DFT results

Crystal, Space group, System, Theory, Remark, Result
BeF₆Zr, Pnma, (011) slab, r2SCAN, -, CO adsorption energy using the regularized-restored SCAN (r²SCAN) functional -0.38 eV
B₂Pd₅, C2/c, (100) slab, r2SCAN, -, CO adsorption energy using the regularized-restored SCAN (r²SCAN) functional -1.50 eV
CoPt₂Sn₃Te₃, Pca2₁, "(001) slab, slab: large", r2SCAN, -, CO adsorption energy using the regularized-restored SCAN (r²SCAN) functional -1.90 eV
As₁₅Ba₇GeKNi₉Ru₃Zn₄, Pmm2, "(001) slab, slab: large", r2SCAN, -, CO adsorption energy using the regularized-restored SCAN (r²SCAN) functional -0.24 eV
MgRhSn₂, Cmcm, (111) slab, r2SCAN, -, CO adsorption energy using the regularized-restored SCAN (r²SCAN) functional -1.08 eV
GeRu₄Si₃Zn, Cmcm, "(010) slab, slab: large", r2SCAN, -, CO adsorption energy using the regularized-restored SCAN (r²SCAN) functional -0.66 eV
NiIrSi4, Aea2, -, r2SCAN, −1.33 eV on another face, CO adsorption energy using the regularized-restored SCAN (r²SCAN) functional -1.04 eV
Hf₂O₆Ti, Pbcn, (311) slab, r2SCAN, -, CO adsorption energy using the regularized-restored SCAN (r²SCAN) functional -0.74 eV; H₂O adsorption energy using the regularized-restored SCAN (r²SCAN) functional -1.79 eV; ΔEad(CO) − ΔEad(H₂O) from DFT with r²SCAN 1.05 eV
GaNZr₂, P6₃/mmc, (101̄0) slab, r2SCAN, -, CO adsorption energy using the regularized-restored SCAN (r²SCAN) functional -1.79 eV
BeCuTe₂, R3m, slab: large, r2SCAN, -, CO adsorption energy using the regularized-restored SCAN (r²SCAN) functional -0.85 eV
Ir₃La₅Y, Cm, "(001) slab, slab: large", r2SCAN, -, CO adsorption energy using the regularized-restored SCAN (r²SCAN) functional -1.52 eV
Li8Hf16N21, C2/m, "(001) surface, slab: large", r2SCAN, -, CO adsorption energy using the regularized-restored SCAN (r²SCAN) functional -0.42 eV
C₄Hf₃N₂TaZr₂, Pmma, "(001) slab, slab: large", r2SCAN, -, CO adsorption energy using the regularized-restored SCAN (r²SCAN) functional -0.74 eV
Ni-diopside (CaNiO₆Si₂), -, (110) slab, r2SCAN, -, CO adsorption energy using the regularized-restored SCAN (r²SCAN) functional -0.38 eV; H₂O adsorption energy using the regularized-restored SCAN (r²SCAN) functional -1.46 eV; ΔEad(CO) − ΔEad(H₂O) from DFT with r²SCAN 1.09 eV
O₁₅V₈, P1̄, (104̄) slab, r2SCAN, -, CO adsorption energy using the regularized-restored SCAN (r²SCAN) functional -1.08 eV
δ3-molybdenum mononitride, -, "(101̄0) slab, slab: large", r2SCAN, -, CO adsorption energy using the regularized-restored SCAN (r²SCAN) functional -1.80 eV